DFT results

crystal  space group  system  method  remark  result
rhombohedral Ca2 Rh3 Zn1  R-3m  -  PBEsol+SOC  -  electronic DOS in a window of about ±0.2 eV centered on the Fermi energy 0.834 states/eV per atom
rhombohedral C3 P2 Ta5  R-3m  -  SOGGA  -  electronic DOS in a window of about ±0.2 eV centered on the Fermi energy 0.262 states/eV per atom
Fe3RhPt2  P3m1  -  rMS-RPBEl  -  electronic DOS in a window of about ±0.2 eV centered on the Fermi energy 1.150 states/eV per atom; degree of spin polarisation around EF -24.56 %; maximum spin magnetic moment on a single atom 2.971 μ_B
cubic Ru1 Ta3  Pm-3n  -  OFR2  -  electronic DOS in a window of about ±0.2 eV centered on the Fermi energy 0.629 states/eV per atom
rhombohedral Cu2 Pt3  R-3m  at 10 GPa  DFT (r2SCAN)  -  electronic DOS in a window of about ±0.2 eV centered on the Fermi energy 0.728 states/eV per atom
monoclinic Ga1 Li1 Rh1 Zn1  Pm  +1.5% uniaxial strain along [001]  MVS  -  electronic DOS in a window of about ±0.2 eV centered on the Fermi energy 0.267 states/eV per atom
rhombohedral niobium disulphide  R-3m  -1% uniaxial strain along [11-20]  SCAN+rVV10  -  electronic DOS in a window of about ±0.2 eV centered on the Fermi energy 0.590 states/eV per atom; mean Fermi speed 4.505 10⁵ m/s
monoclinic Au1 Co3 Ni4  Cm  -  DFT (r2SCAN)  -  electronic DOS in a window of about ±0.2 eV centered on the Fermi energy 0.905 states/eV per atom; degree of spin polarisation around EF -70.00 %; maximum spin magnetic moment on a single atom 2.025 μ_B
TaRuCo  P63/mmc  -  DFT-LDA  doubtful: the average over energy may be far from the value at the Fermi level itself, and can even change the other way  electronic DOS in a window of about ±0.2 eV centered on the Fermi energy 0.663 states/eV per atom
AgAl  Pm-3m  on the lattice of AgIn  DFT (r2SCAN)  -  electronic DOS in a window of about ±0.2 eV centered on the Fermi energy 0.422 states/eV per atom; mean Fermi speed 10.79 10⁵ m/s
orthorhombic Pd3 S1  Cmcm  +1.5% uniaxial strain along [100]  HISS  -  electronic DOS in a window of about ±0.2 eV centered on the Fermi energy 0.171 states/eV per atom
monoclinic Hf1 Nb1 Se2 Te2  C2/m  +1% biaxial strain in the (100) plane, other dimensions held  rev-vdW-DF2  -  electronic DOS in a window of about ±0.2 eV centered on the Fermi energy 0.508 states/eV per atom; E(ε) − E(0) 1.749 meV/atom; mean in-plane stress (negative in compression) 1.161 GPa
monoclinic Hg1 Pb1 S4 Sn2  P2/m  -  DFT-LDA  -  electronic DOS in a window of about ±0.2 eV centered on the Fermi energy 0.211 states/eV per atom
rhombohedral C3 Mo1 N1 Ti3  R3m  -2.25% biaxial strain in the (10-10) plane  BLYP  -  electronic DOS in a window of about ±0.2 eV centered on the Fermi energy 0.380 states/eV per atom
Al3CoNi  P3m1  on the lattice of Al3NiPt  DFT-LDA  -  electronic DOS in a window of about ±0.2 eV centered on the Fermi energy 0.597 states/eV per atom
tetragonal Ni4 Rh1 Sc5  P4/mmm  -  vdW-DF-C09  -  electronic DOS in a window of about ±0.2 eV centered on the Fermi energy 0.611 states/eV per atom
cubic Ba1 O6 Pb1 Sc1 Ti1  F-43m  -  MS-B86bl  -  electronic DOS in a window of about ±0.2 eV centered on the Fermi energy 0.618 states/eV per atom; maximum spin magnetic moment on a single atom 0.000 μ_B
monoclinic Se4 Ti1 W1  P2/m  -  hybrid DFT (HSE06)  -  electronic DOS in a window of about ±0.2 eV centered on the Fermi energy 0.390 states/eV per atom
tetragonal Co1 Pd1 Si2  P4mm  -  DFT (PBEsol)  -  electronic DOS in a window of about ±0.2 eV centered on the Fermi energy 0.513 states/eV per atom; mean Fermi speed 3.409 10⁵ m/s; isotropic shear modulus μ (Hill approximation) 51.34 GPa; VRH Young's modulus 141.4 GPa; C11 209.2 GPa; C12 202.3 GPa
orthorhombic Al1 Pt3  Pmmn  -  DFT (PBEsol)  -  electronic DOS in a window of about ±0.2 eV centered on the Fermi energy 0.853 states/eV per atom
tetragonal Fe1 Pt3 Zn2  P4/mmm  -  DFT-LDA  -  electronic DOS in a window of about ±0.2 eV centered on the Fermi energy 0.790 states/eV per atom; degree of spin polarisation around EF -59.71 %; maximum spin magnetic moment on a single atom 2.994 μ_B
orthorhombic Ag2 Co5 Cu1  Cmmm  -  DFT-LDA  -  electronic DOS in a window of about ±0.2 eV centered on the Fermi energy 1.254 states/eV per atom; degree of spin polarisation around EF -75.29 %; isotropic shear modulus μ (Hill approximation) 71.94 GPa; VRH Young's modulus 193.5 GPa; maximum spin magnetic moment on a single atom 1.630 μ_B; spin-orbit-induced magnetic anisotropy energy (positive for an easy axis) 0.088 meV/atom
hexagonal diplatinum silicide  P-62m  +3.38% shear strain between [0001] and [1-100]  DFT (r2SCAN)  -  electronic DOS in a window of about ±0.2 eV centered on the Fermi energy 0.199 states/eV per atom; E(ε) − E(0) 4.947 meV/atom; shear stress τ 3.191 GPa
orthorhombic Bi1 Ga1 La1 P1  C222₁  -  WC  doubtful  electronic DOS in a window of about ±0.2 eV centered on the Fermi energy 0.051 states/eV per atom
AgCuPdSn  Pmmm  -  hybrid DFT (HSE06)  -  electronic DOS in a window of about ±0.2 eV centered on the Fermi energy 0.284 states/eV per atom; mean Fermi speed 10.78 10⁵ m/s
monoclinic Mo2 Ni7  C2/m  -  DFT (r2SCAN)  -  electronic DOS in a window of about ±0.2 eV centered on the Fermi energy 0.874 states/eV per atom
rhombohedral Mo1 Nb1  R-3m  -  AM05  -  electronic DOS in a window of about ±0.2 eV centered on the Fermi energy 0.893 states/eV per atom; mean Fermi speed 5.829 10⁵ m/s
hexagonal cobalt monoboride  P-6m2  -  DFT-LDA  -  electronic DOS in a window of about ±0.2 eV centered on the Fermi energy 0.398 states/eV per atom; mean Fermi speed 2.312 10⁵ m/s
B2 TiPt  Pm-3m  -  PBEsol+SOC  -  electronic DOS in a window of about ±0.2 eV centered on the Fermi energy 1.382 states/eV per atom
monoclinic Ag1 Au1  P2₁/m  on the lattice of AuIn  DFT-LDA  -  electronic DOS in a window of about ±0.2 eV centered on the Fermi energy 0.294 states/eV per atom
tetragonal Co1 Ta2  I4/mcm  -  mTASK  doubtful: the average over energy may be far from the value at the Fermi level itself, and can even change the other way  electronic DOS in a window of about ±0.2 eV centered on the Fermi energy 0.782 states/eV per atom
tetragonal Cr1 Cu6 Mn1  P4/mmm  -  DFT-LDA  not the ground state  electronic DOS in a window of about ±0.2 eV centered on the Fermi energy 0.639 states/eV per atom; degree of spin polarisation around EF -45.16 %; maximum spin magnetic moment on a single atom 3.418 μ_B